Within PBEsol, NaInTiF6 (P312) (remark: doubtful) is found to have an electron band mass of 5.14 m_e.
Li4CuNBrCl (Imm2) (-0.5% biaxial strain in the (010) plane) was studied in PBEsol (remark: without LO-TO splitting), where its highest optical phonon frequency at Γ equals 807 1/cm.
Within r²SCAN+rVV10, PtCo2 (Cmcm) is found to have a cell volume per atom of 12.4 A^3/atom.
C2SbO3 (C2/m) was studied in G0W0+BSE, where its lowest direct exciton binding energy equals 1.467 eV and its n(589 nm) with excitonic effects equals 2.056.